{"compound": "Ti_i in CDO (SiCOH), CH3/Si = 2/3", "system": "q = +2, midgap Fermi level, mean over the most stable site in each supercell", "method": "HSE06 on r2SCAN geometries", "remark": "not checked against measurements; the glass is a bond-switching model", "solution energy relative to an isolated Ti atom [eV]": -3.10}
{"compound": "wurtzite CdS (P63mc) with Al on 2.78% of the Cd sites (5.5×10²⁰ cm⁻³)", "system": "periodic array of neutral dopants, at the undoped r2SCAN+rVV10 lattice, no spin-orbit coupling", "method": "LAK on r2SCAN geometries", "remark": "the same calculation in HSE06 missed its lab check", "calculated band gap change of the undoped host at the same electron concentration in a jellium background [eV]": 0.000, "blue shift of the absorption edge of the undoped host at the same electron concentration in jellium [eV]": 1.026, "electron optical effective mass (undoped host, same electron concentration, jellium background) [m0]": 0.382, "unscreened plasma energy ħω_p of the undoped host at the same electron density in jellium [eV]": 1.41}
{"compound": "amorphous GaZnO_x (Ga/Zn = 2/1)", "system": "O atom (bonded to 3 Ga; 3.87 Å from the defect) at interstitial H (charge -1; as a hydroxyl; nearest metals Zn at 2.3 Å, Ga at 2.4 Å, Ga at 2.5 Å, Zn at 2.6 Å and Ga at 3.3 Å)", "method": "LAK on r2SCAN geometries", "remark": "such values missed their lab check; a learned potential made the glass; it may ionize in a larger cell; metals trap two of the electrons", "NQCC C_Q for ¹⁷O [MHz]": 4.65}
{"compound": "silylation channel of the gas-phase GeH₄ + SiHCl₃ reaction leading to GeH₃SiCl₃ + H₂", "method": "transition-state theory with Eckart tunneling on r2SCAN-D4//ωB97X-D3(BJ)", "remark": "not checked against measurements", "common logarithm of the high-pressure limiting rate coefficient in cm³ molecule⁻¹ s⁻¹ at 100 °C": -48.1, "common logarithm of the high-pressure limiting rate coefficient in cm³ molecule⁻¹ s⁻¹ at 200 °C": -40.9, "common logarithm of the high-pressure limiting rate coefficient in cm³ molecule⁻¹ s⁻¹ at 300 °C": -36.0, "common logarithm of the high-pressure limiting rate coefficient in cm³ molecule⁻¹ s⁻¹ at 400 °C": -32.6}
{"compound": "amorphous InGaZnO_x (In/Ga/Zn molar ratio 1/2/1)", "system": "Zn atom (bonded to 4 O; to 5 O without the defect; 3.24 Å from the defect) at an O vacancy (charge 0; the missing O was bonded to 1 In and 2 Ga; nearest metals Ga at 1.5 Å, Ga at 1.8 Å, In at 2.9 Å, In at 2.9 Å and Zn at 3.2 Å)", "method": "LAK on r2SCAN geometries", "remark": "such values missed their lab check; a learned potential made the glass", "C_Q (e²qQ/h) of ⁶⁷Zn [MHz]": 17.3}
{"compound": "trimethyl gallium adsorbed on the bare (110) facet of InAs", "system": "molecular adsorbate, areal density 0.64 nm⁻²", "method": "ωB97M-V//r2SCAN+rVV10", "remark": "the same calculation in r2SCAN+rVV10 missed its lab check", "E_ad (negative values indicate attraction to the surface) [eV]": -1.03}
{"compound": "Ir(111) (clean surface)", "system": "ordered monolayer of the thiol C6H6S (R-SH → RS* + ½ H2, R = phenyl), areal density 3.93 nm⁻², 2-molecule supercell", "method": "BEEF-vdW on rev-vdW-DF2 geometries", "remark": "not checked against measurements", "work function of the unfunctionalized surface [eV]": 5.73}
{"compound": "amorphous GaZnO_x (Ga/Zn = 5/1)", "system": "O atom (neighbours Ga at 1.82 Å (which has 4 O), Ga at 1.88 Å (4 O), Zn at 1.99 Å (4 O)), no defects, quench #3, broadening = 1 eV, energy calibrated to expt. ZnO peak", "method": "r2SCAN with half a core hole", "remark": "such values missed their lab check; a learned potential made the glass", "X-ray absorption onset E_onset at the O K edge (0.25 Mb criterion) [eV]": 532.81, "O K-edge XAS intensity-weighted average energy (IWAE, 528–548 eV) [eV]": 539.23, "O K-edge XANES peak energy (peak 1 of 4) [eV]": 535.2, "energy position of oxygen K-edge XANES peak 2 of 4 [eV]": 537.3, "position of the 3rd of 4 oxygen K-edge X-ray absorption peaks [eV]": 543.4, "O K-edge XANES peak energy (peak 4 of 4) [eV]": 545.9}
{"compound": "amorphous InZnO_x (In/Zn = 1/2)", "system": "O atom (bonded to 1 In and 3 Zn at 2.01 to 2.21 Å), pristine, quenched model 7", "method": "HSE06 on r2SCAN geometries", "remark": "such values missed their lab check; a learned potential made the glass", "NQCC C_Q for ¹⁷O [MHz]": 3.38}
{"compound": "gaseous V(tBu)Cl3", "system": "name: (tert-butyl)trichlorovanadium", "method": "binary-encounter-Bethe (BEB) theory on G0W0 levels//ωB97X-D3(BJ)", "remark": "not checked against measurements", "electron-impact ionisation rate coefficient for Maxwellian electrons at kT = 2 eV [m³/s]": 5.1e-16, "electron-impact ionisation rate coefficient for Maxwellian electrons at kT = 3 eV [m³/s]": 4.6e-15, "electron-impact ionisation rate coefficient for Maxwellian electrons at kT = 5 eV [m³/s]": 3.3e-14, "electron-impact ionisation rate coefficient for Maxwellian electrons at kT = 10 eV [m³/s]": 1.7e-13}
{"compound": "hafnon (HfO₄Si)", "system": "complex formed by La incorporated on the Hf sublattice and antisite Si on the Hf sublattice, charge -2, spin 1/2, about C1 symmetry, nucleus: La with 8 O at 2.29 to 2.46 Å, part of the defect, 3.29 Å from the atom with the most spin", "method": "r2SCAN on HSE06 geometries", "remark": "the isotropic part lacks core polarization", "isotropic part of the ¹³⁹La hyperfine tensor [MHz]": 6.84, "anisotropic HF constant b of ¹³⁹La (defined by A∥ = a + 2b) [MHz]": 0.84}
{"compound": "surface reaction Si₃H₈(a) → SiH₃SiH₂(a) + SiH₃(a) on Si-terminated Mo₃Si(110) with Cl preadsorbed at 8.9 atoms nm⁻²", "system": "A = 1.35 nm²", "method": "harmonic transition-state theory on optB88-vdW//rev-vdW-DF2", "remark": "the same calculation in rev-vdW-DF2 missed its lab check on clean surfaces' barriers; the layer rearranges into a higher form than its reference, and a lower one may exist; DFT didn't follow the whole path", "200 °C forward rate constant, log10(k/s⁻¹)": -18.8, "300 °C forward rate constant, log10(k/s⁻¹)": -13.8, "400 °C forward rate constant, log10(k/s⁻¹)": -10.4, "log10 of the reverse rate constant in s⁻¹ at 300 °C, per site at unit coverages": 3.7, "log₁₀ of the reaction probability per gas-surface collision at 300 °C, without blocking by the layer": -26.3}
{"compound": "tetragonal N₃Nb₄", "space_group": "I4/mmm", "system": "Re incorporated on the Nb sublattice, lowest of the nonequivalent sites, elemental-reference or zero-vacancy-energy bounds for the rich limits, equilibrium with other compounds disregarded", "method": "optB86b-vdW on r2SCAN geometries", "remark": "not checked against measurements", "solution energy of Re under Nb-rich conditions, relative to bulk Re [eV]": 2.06, "solution energy of Re under N-rich conditions, relative to bulk Re [eV]": 0.05}
{"compound": "freestanding (101)-oriented tetragonal Hf₀.₅Zr₀.₅O₂ (P42/nmc) thin film with a thickness of 6 cation layers", "system": "orientation referred to a 3.6 × 3.6 × 5.2 Å cell, alternate Hf and Zr planes, clean slab, 2 Nd replacing Hf and 1 O vacancy per 45 Å² lateral cell, dopants in the second cation plane", "method": "PBEsol on r2SCAN+rVV10 geometries", "remark": "not checked against measurements; the doped film is only metastable", "E_sol(Nd), hexagonal Nd₂O₃ consumed, monoclinic HfO₂ released [eV per Nd]": -0.653, "Δ(E_vac,near − E_vac,far) on doping (faces near to and far from the dopants) [eV]": -1.18}
{"compound": "monoclinic P21/c HfO₂ co-doped with Sc (9.38%) and P (9.38%) on the cation sublattice", "system": "0 GPa, Hf₂₆Sc₃P₃O₆₄ quasirandom supercell, single configuration", "method": "HSE06 on r2SCAN+rVV10 geometries", "remark": "not checked against measurements", "calculated band gap (counting any defect levels) [eV]": 5.64}
{"compound": "InGaZnO₄ (amorphous, surface OH: 6.9 nm⁻²)", "system": "band of the bend of OH bonded to Ga and W (the lower in wavenumber of 2 such; one mode per cell) at the reacting site before the step O-WF5* + H2O → O-WF4(OH)* + HF (earlier: WF6 binds at O-H and loses F as HF), simulation cell of 1.2 nm²", "method": "rev-vdW-DF2", "remark": "not checked against measurements; one small patch, and a learned potential made the glass", "out-of-plane IR intensity per cell [km/mol]": 60}
{"compound": "reaction Ru(CH2CHCHCH2)(PhEt)* → Ru(CH2CHCHCH2)* + PhEt* on Ru(0001) precovered with 7.5 CO per nm²", "system": "1.59 nm² cell, PhEt: ethylbenzene", "method": "harmonic transition-state theory on optB88-vdW//rev-vdW-DF2", "remark": "the same calculation in rev-vdW-DF2 missed its lab check on clean surfaces' barriers; an adsorbate's ring lies on the surface, and has nearly left its metal; an adsorbed state may be short-lived; may be too fast, as any rise to the separated fragments isn't counted", "200 °C forward rate constant, log10(k/s⁻¹)": 7.6, "300 °C forward rate constant, log10(k/s⁻¹)": 8.7, "400 °C forward rate constant, log10(k/s⁻¹)": 9.4}
{"compound": "4H-CSi", "system": "As interstitial defect, polytype 4H, defect charge +5, defect conc. 1E20/cm3, excl. free-carrier scattering", "method": "PBEsol (partly with r2SCAN force constants) + T-matrix and Boltzmann transport", "remark": "the same calculation in r2SCAN missed its lab check on dopants that give free carriers; the defect's scattering is probably a little low; from a small supercell, whose images affect the defect strongly", "lattice thermal conductivity perpendicular to the c axis at 300 K [W/mK]": 161, "κ_L ∥ c at 300 K [W/mK]": 148}
{"compound": "SiO₂ (amorphous, surface OH: 4.1 nm⁻²)", "system": "band of the Si-O stretch of O bonded to Hf and Si (mixed with the symmetric Hf-O stretch of O bonded to Hf and Si; the highest in wavenumber of 3 such; one mode per cell) at the reacting site after the step O-H* + (O)2HfCl2* → (O)3HfCl* + HCl (earlier: HfCl4 binds at O-H and loses Cl as HCl, then the grafted group loses Cl as HCl to another O-H), simulation cell of 1.5 nm²", "method": "DFT-PBEsol", "remark": "not checked against measurements; one small patch, and a learned potential made the glass; the product may have lower forms; rough, from few k-points", "absolute IR intensity A per cell (E ∥ surface, both directions summed) [km/mol]": 100}
{"compound": "fully strained Si₀.₅Ge₀.₅ on Si(001)", "system": "Si atom (bonded to 3 Si at 2.36 to 2.60 Å and 1 Ge at 2.41 Å; 2.1 Å from the defect's centre; 0.5 Å into the Si from the interface) at a Ge vacancy (charge -2; 0.7 Å into the Si0.5Ge0.5 from the interface) in a stack", "method": "DFT-HSE06", "remark": "one small model of the interface", "IAO partial charge on Si in the ground state [e]": -0.06}
{"compound": "EtCp adsorbed on Ni/Si-terminated NiSi(111) precovered with 1.3 (EtCp) per nm²", "system": "1.54 nm² cell", "method": "RPBE//rev-vdW-DF2", "remark": "the same calculation in rev-vdW-DF2 missed its lab check on clean surfaces", "formation energy relative to CH₄(g) and H₂(g) [eV]": 7.56}
{"compound": "cubic AsGa", "space_group": "F-43m", "system": "Cr_Ga at the Ga core of the perfect 60° dislocation, Burgers vector 1/2⟨110⟩, line along ⟨110⟩, glide plane (111), core structure: glide set, with a 5/7 ring and a single period, one defect per 16.0 Å of line", "method": "HSE06 on r2SCAN geometries", "remark": "not checked against measurements", "equilibrium charge state q at the dislocation core for E_F = E_VBM + E_g/2 [e]": -1, "most stable charge state in the bulk with the Fermi level at mid-gap [e]": -1, "Fermi level above the bulk VBM at which the defect in the bulk changes between charge states +1 and 0 [eV]": 0.09, "Fermi level above the bulk VBM at which the defect in the bulk changes between charge states 0 and -1 [eV]": 0.62}
{"compound": "Ge", "system": "complex formed by a substitutional C atom and a substitutional S atom, at the measured lattice, charge +1, spin 1/2, about C3v symmetry, nucleus: Ge with 4 Ge at 2.44 to 2.46 Å, 3.52 Å from the atom with the most spin, mean of 3 alike", "method": "DD-PBE0 on HSE06 geometries", "integrated spin magnetization in the atom's Voronoi volume [electrons]": 0.036}
{"compound": "bixbyite In₂O₃", "space_group": "Ia-3", "system": "complex formed by C incorporated on the O sublattice and Mo incorporated on the In sublattice, q = +3, In site (6 × O, 2.18 Å)", "method": "DFT-r2SCAN", "average Bader charge of 2 O atoms 3.3 Å from the defect center [e]": -1.26, "average Bader charge of 2 O atoms 3.4 Å from the defect center [e]": -1.26, "O Bader charge (one atom, 3.5 Å from the defect center) [e]": -1.26, "In Bader charge (one atom, 3.5 Å from the defect center) [e]": 1.92, "In Bader charge (one atom, 4.1 Å from the defect center) [e]": 1.92, "O Bader charge (one atom, 4.6 Å from the defect center) [e]": -1.27}
{"compound": "Mo(NH₂)I₄(ad) → Mo(NH₂)I₃(ad) + I(ad) on β-Mo₂N(001) (Mo/N-terminated)", "method": "RPBE//rev-vdW-DF2", "remark": "this method puts whole depositions too far uphill; close to its periodic image, so may depend on the cell's size; the program warned about an electronic state", "energy of reaction with all species adsorbed separately [eV]": -0.98}
{"compound": "2H-phase WSe₂ (P63/mmc) with 12.5% substitution of V for W (dopant density 2.0×10²¹ cm⁻³)", "system": "layered bulk, neutral dopants in a periodic supercell, undoped r2SCAN+rVV10 lattice parameters, without SOC", "method": "LAK on r2SCAN+rVV10 geometries", "remark": "not checked against measurements", "mean energy of the majority-spin V d level in the valence band above the valence band edge [eV]": -0.81, "bottom of the majority-spin V d level in the valence band (above the valence band edge) [eV]": -1.12, "top of the V d level in the VB, majority spin, relative to the VBM [eV]": -0.18, "occupation of the majority-spin V d level in the valence band [%]": 94, "share on V of the majority-spin V d level in the valence band [%]": 34}
{"compound": "the reaction TiI4(g) + N2H4(g) → TiN(s) + 1/2 N2(g) + 4 HI(g)", "method": "r2SCAN+rVV10//rev-vdW-DF2", "remark": "this method missed its lab check, putting depositions too far uphill", "electronic reaction energy ΔE_r [eV]": 0.64, "Δ_rG at 200 °C, p_i = 1 bar for every gas [eV]": -1.41, "Δ_rG at 300 °C, p_i = 1 bar for every gas [eV]": -1.71, "Δ_rG at 400 °C, p_i = 1 bar for every gas [eV]": -2.02}
{"compound": "tetragonal Pt₂Si", "space_group": "I4/mmm", "system": "unsupported 1.83-nm-thick nanosheet with (112) faces, made, conduction along [11-1] at 300 K, 9 atomic planes thick", "method": "RPBE on rescaled r2SCAN geometries", "remark": "not checked against measurements", "width-normalized ballistic conductance [G₀/nm]": 11.9, "area-normalized ballistic conductance [×10¹⁵ S/m²]": 0.498, "ballistic conductance per unit area relative to bulk": 0.634, "fraction of bulk conductivity at the same constant scattering time": 0.447}
{"compound": "(001)-oriented polar orthorhombic Hf₀.₅Zr₀.₅O₂ (space group Pca2_1) between short-circuited oxygen-terminated RuO₂(100) electrodes", "system": "8 cation planes thick, ordered alloy, rutile RuO2 strained to fit the film, abrupt single-domain model, polarization counted from cubic fluorite, with 1/2 O added and 1/2 H added for each outermost cation at its top interface", "method": "RPBE on r2SCAN+rVV10 geometries", "remark": "not checked against measurements; sensitive to spin", "ferroelectric modulation of the two-interface mean electron barrier (P↑ minus P↓) [eV]": 0.71}
{"compound": "reaction Sc(Me-amd)Cp2* → Sc(CH3NC(CH3)NCH2)Cp2* + H* on Al/Sc-terminated Al3Sc(111) precovered with 6.9 CH3 per nm²", "system": "2.03 nm² cell, Me-amd: N,N'-dimethylacetamidinate", "method": "RPBE//rev-vdW-DF2", "remark": "it binds differently on the clean surface", "change in transition-state energy from the clean surface, with both energies relative to the gas [eV]": 1.21}
{"compound": "wurtzite ZnO with 8.33% Na and 8.33% B on the cation sublattice", "system": "0 GPa, Zn₄₀Na₄B₄O₄₈ quasirandom supercell, single configuration", "method": "DFT-HSE06", "remark": "not checked against measurements", "a-axis lattice constant [Å]": 3.259, "unit-cell edge c [Å]": 5.146}
{"compound": "gas-phase protolysis YCp3 + CH3OH → Y(CH3O)Cp2 + CpH", "method": "transition-state theory with Eckart tunneling on r2SCAN-D4//ωB97X-D3(BJ)", "remark": "the same calculation in ωB97M-V missed its lab check on rates", "common logarithm of the high-pressure limiting rate coefficient in cm³ molecule⁻¹ s⁻¹ at 100 °C": -11.9, "common logarithm of the high-pressure limiting rate coefficient in cm³ molecule⁻¹ s⁻¹ at 200 °C": -12.3, "common logarithm of the high-pressure limiting rate coefficient in cm³ molecule⁻¹ s⁻¹ at 300 °C": -12.5, "common logarithm of the high-pressure limiting rate coefficient in cm³ molecule⁻¹ s⁻¹ at 400 °C": -12.7}